First-principles data

| formula | system | method | remark | log10 of an upper bound on the high-pressure rate constant in s⁻¹ (200 °C) | log10 of an upper bound on the high-pressure rate constant in s⁻¹ (300 °C) | log10 of an upper bound on the high-pressure rate constant in s⁻¹ (400 °C) |
|---|---|---|---|---|---|---|
| gas-phase reaction SnMe3(NSi2H6) → SnMe3 + NSi2H6 | NSi2H6: disilylamido | a collision-limit estimate on CCSD(T)//PBE0-D3(BJ) | not checked against measurements | -22.1 | -14.8 | -9.8 |
| the gas-phase reaction AsMe2(SiMe3) → AsMe2 + SiMe3 | - | a collision-limit estimate on PBE0-D3(BJ) | not checked against measurements | -10.6 | -5.5 | -1.9 |
| gas-phase reaction Ti(NHEt)(NMe2)3 → Ti(NMe2)3 + NHEt | - | a collision-limit estimate on r2SCAN-D4//PBE0-D3(BJ) | not checked against measurements | -18.9 | -12.2 | -7.5 |
| the gas-phase reaction WO2Et2 → WO2Et + Et | - | a collision-limit estimate on CCSD(T)//PBE0-D3(BJ) | not checked against measurements | -14.8 | -8.8 | -4.6 |
| gas-phase reaction RuCpMe(CO)2 → RuCpMe(CO) + CO | - | a collision-limit estimate on PBE0-D3(BJ) | not checked against measurements | -5.9 | -1.6 | 1.4 |
| gas-phase reaction [Be(OtBu)2]2 → 2 Be(OtBu)2 | - | a collision-limit estimate on ωB97M-V//PBE0-D3(BJ) | not checked against measurements | -3.2 | 1.2 | 4.3 |
| the gas-phase reaction Zr(OMe)3(OSiMe3) → Zr(OMe)3 + OSiMe3 | - | a collision-limit estimate on ωB97M-V//PBE0-D3(BJ) | not checked against measurements | -40.2 | -29.5 | -22.1 |
| gas-phase reaction Bi(OEt)3 → Bi(OEt)2 + OEt | - | a collision-limit estimate on PBE0-D3(BJ) | not checked against measurements | -8.3 | -3.4 | 0.0 |
| gas-phase reaction Ir(EtCp)(chd) → Ir(chd) + EtCp | chd: 1,3-cyclohexadiene | a collision-limit estimate on ωB97M-V//PBE0-D3(BJ) | not checked against measurements | -37.4 | -27.1 | -19.9 |
| gas-phase reaction AlMe2Et → AlMeEt + Me | - | a collision-limit estimate on r2SCAN-D4//PBE0-D3(BJ) | not checked against measurements | -17.9 | -11.8 | -7.4 |
| gas-phase reaction Si(NMe2)3(SMe) → Si(NMe2)3 + SMe | - | a collision-limit estimate on CCSD(T)//PBE0-D3(BJ) | not checked against measurements | -22.0 | -14.8 | -9.7 |
| gas-phase reaction Bi(OH)2 → Bi(OH) + OH | - | a collision-limit estimate on ωB97M-V//PBE0-D3(BJ) | not checked against measurements | -11.9 | -7.0 | -3.5 |